Calculated properties

Sn7Si3 (space group R3m) by BEEF-vdW => cell volume per atom 31.9 Å3/atom
Cu2HgSiSTeSe2 (space group Cm) by r2SCAN => me* 0.08 mₑ
Sn₃PbTe₄ (space group Pm3̄m) by LDA => cell volume per atom 30.7 Å3/atom
Li₂HfBr₆ (space group P3̄1m) by rVV10 => calculated VBM–CBM gap 2.98 eV
MgAl5 (space group P-6m2) by HSE06 => density of electronic states g(E) within roughly 0.2 eV on either side of the Fermi level 0.338 states/eV per atom
RhAsSe (space group P2₁3) by LDA => cell volume per atom 17.1 Å3/atom
K2CaSn2S4 (space group C2/m) by PBEsol (remark: without LO-TO splitting) => highest Γ-point phonon frequency 311 1/cm
ZrAgAl₂ (space group P4/mmm) by HSE06 => bulk modulus K 110 GPa
Cs₂KNaOAt₂ (space group Immm) by r2SCAN => density ρ 4.528 g cm⁻³, average nearest-neighbor distance 2.957 Å, unit cell dimension a 4.904 Å, unit-cell edge length b 5.923 Å, unit-cell parameter c 19.29 Å, average distance d_avg from Na to the 2 nearest atoms 2.452 Å
ruthenium, -1% axial strain in the [11̄00] direction by EAM (force field) => strain energy per atom 1.949 meV atom⁻¹, uniaxial stress σ (positive in tension) -4.506 GPa
Al₃BN₄ (space group P4̄3m), (110) plane strained biaxially by +0.5% by PBEsol => strain energy per atom 0.741 meV atom⁻¹, average in-plane stress (tensile positive) 2.560 GPa
NbBSe (space group R3̄m), uniaxial strain ∥ [11̄00]: +1.5%, transverse dimensions constant by HISS+SOC => density of electronic states g(E) within roughly 0.2 eV on either side of the Fermi level 0.151 states/eV per atom
TiRh2In (space group Fm-3m) by HSE06 => cell volume per atom 15.4 Å3/atom
ordered GaAs₀.₅P₀.₅ (space group Cmmm) by HSE06 => density ρ 4.460 g cm⁻³, average nearest-neighbor distance 2.389 Å, unit cell dimension a 9.541 Å, unit-cell edge length b 9.713 Å, unit-cell parameter c 3.942 Å, average distance d_avg from As to the 4 nearest atoms 2.457 Å
dipotassium diselenide (space group P6₃/mmc) by r2SCAN+D3(BJ) => highest Γ-point phonon frequency of the simulation cell 257.7 1/cm
ordered Hf₀.₅Zr₀.₅O₂ (space group I4̄m2), (001) plane strained biaxially by +0.75% by r2SCAN => cell volume per atom 14.2 Å3/atom